DFT results

DFT (r2SCAN) run on Sc2ZrTiP4 in P2/m finished: shear modulus = 77.7 GPa, Young's modulus = 192 GPa, Poisson ratio = 0.23, density = 4.11 g/cm³, hydrostatic bulk modulus = 121 GPa, universal anisotropy index = 0.66
DFT (r2SCAN) run on CaCoIr₂Ga₄ in R3̄m finished: nearest neighbours (Co–Ga) = 2.49 Å, nearest neighbours (Ir–Ga) = 2.51 Å, nearest neighbours (Ca–Ga) = 3.06 Å
r2SCAN+U run on CdMoO₂(PO₄) in P2₁/c finished: nearest neighbours (P–O) = 1.51 Å, nearest neighbours (Mo–O) = 1.70 Å, nearest neighbours (Cd–O) = 2.25 Å
r2SCAN+rVV10 run on C₄H₅N₃S in P2₁/c finished: nearest neighbours (C–H) = 1.08 Å, nearest neighbours (C–N) = 1.32 Å, nearest neighbours (C–S) = 1.74 Å
r2SCAN+rVV10 run on IrBi₃ in Im3̄ finished: states at the Fermi level = 0.043 per eV per atom
DFT (r2SCAN) run on TbCoSi2 in Cmcm (remark: metallic, and in good metals electrons carry most of the heat) finished: electronic thermal conductivity by Wiedemann Franz at 300 K = 29 W/(m K), bulk over shear modulus = 2.00, longitudinal sound speed = 5.63 km/s, transverse sound speed = 3.08 km/s, mean sound speed = 3.43 km/s, Debye temperature = 405 K, minimum lattice thermal conductivity = 1.0 W/(m K)
DFT (r2SCAN) run on CaMg₄Ag₂ in Cmmm finished: formation energy = -0.14 eV/atom
r2SCAN+rVV10 run on C₆H₉N₁₅O₄ in P1̄ finished: energy above hull = 409 meV/atom, cohesive energy = 4.46 eV/atom, density = 1.89 g/cm³
DFT (r2SCAN) run on Mg₃Pt₂Au in P4/mmm finished: resistivity times mean free path along worst axis = 13.7 ×10⁻¹⁶ Ω m²
DFT (r2SCAN) run on Mn₂AuC in R3̄m finished: width of hyperbolic range = 0.00 eV, mean interband ε2 from 800 to 2500 nm = 60
DFT (r2SCAN) run on Ca₁₀Al₆Si₁₃N₃₀ in P1 finished: volume = 11.7 Å³/atom
DFT (r2SCAN) run on MgNi4Au in F-43m finished: states at Fermi level with spin-orbit coupling = 0.70 per eV per atom